Simulation summary

r²SCAN+D3(BJ)-ATM gives LiNbS3 (space group R3c) ((0001) plane strained biaxially by -4.5%, remaining dimensions unchanged) a conduction-band effective mass of 0.60 m₀.
DFT (r2SCAN) predicts that WP2 (space group Cmc21) has a formation energy of -0.40 eV/atom.
DFT-PBEsol gives AuCdSn2 (space group P-3m1) (biaxially strained by -1.5% in the (10-10) plane) a D(E) averaged from about 0.2 eV below to about 0.2 eV above EF of 0.364 states/eV per atom, a strain energy Es of 2.403 meV/atom and an average in-plane stress (tensile positive) of -1.095 GPa.
PET-OMat-S (machine-learned potential) predicts that PbCdS2 (space group R3m) (under 4 GPa pressure) has a cell volume per atom of 28.1 Å³ per atom.